With DFT-r2SCAN, we obtain for ZrHgS2 (space group R-3m) a mean electron mass of 0.38 m_e. Calculations on Rb2AuH5 (space group I4mm) with DFT-PBEsol yield a mean electron mass of 1.10 m_e. With DFT (LDA), we obtain for Li7O2I3 (space group I4/mmm) (remark: doubtful) a mean electron mass of 0.89 m_e. With r2SCAN+rVV10, we obtain for Sr4SeSBr4 (space group C2/m) (remark: doubtful) a mean electron mass of 0.74 m_e. Calculations on Al3As2Sb (space group P3m1) with SCAN+rVV10 yield a mean electron mass of 0.32 m_e. With HLE17, we obtain for Mg3Hg2Se5 (space group R3m) a mean electron mass of 0.15 m_e. Calculations on MgZnSn2As4 (space group I-4) with PBEsol+D3(BJ) (remark: doubtful: the gap is so narrow that the bands may be inverted) yield a mean electron mass of 0.02 m_e. With SCAN+rVV10, we obtain for In4AlP3As2 (space group R3m) a mean electron mass of 0.06 m_e. Calculations on AgTlTe (space group Cmcm) with DFT-r2SCAN yield a mean electron mass of 0.12 m_e. With WC, we obtain for Ba2AuP (space group Fm-3m) a mean electron mass of 0.14 m_e. With TASK, we obtain for K2CuIrH6 (space group P-3m1) a mean electron mass of 0.79 m_e. Calculations on BaSrAuAs (space group F-43m) with DFT-HSE06 yield a mean electron mass of 0.15 m_e. Calculations on CuC2N3 (space group Cmcm) with DFT (LDA) yield a mean electron mass of 0.31 m_e. With r2SCAN+D3(BJ)-ATM, we obtain for K2YTlI6 (space group R3) a mean electron mass of 0.88 m_e. Calculations on BeCdGe2P4 (space group I-4) with r2SCAN+D3(BJ) yield a mean electron mass of 0.27 m_e. With r2SCAN+D3(BJ), we obtain for Na4PdPtSe4 (space group Cm) a mean electron mass of 0.66 m_e. With GAM, we obtain for YGaAl2N4 (space group Pmm2) a mean electron mass of 0.28 m_e. Calculations on HfSi2C3 (space group P3m1) with DFT-r2SCAN yield a mean electron mass of 1.89 m_e. With DFT-r2SCAN, we obtain for TlZnInCl6 (space group P312) (remark: doubtful) a mean electron mass of 0.77 m_e. Calculations on Co4P4SeS3 (space group R3) with optPBE-vdW yield a mean electron mass of 4.32 m_e. Calculations on AuGaSSe (space group I2_12_12_1) with r2SCAN+SOC yield a mean electron mass of 0.11 m_e. Calculations on Al2Ga3N3O3 (space group Pmm2) with DFT-r2SCAN yield a mean electron mass of 0.29 m_e. With rMGGAC, we obtain for GaAlPSb (space group Pmm2) a mean electron mass of 0.19 m_e. Calculations on Li2RaSnSe4 (space group I-42m) with DFT-r2SCAN yield a mean electron mass of 0.49 m_e.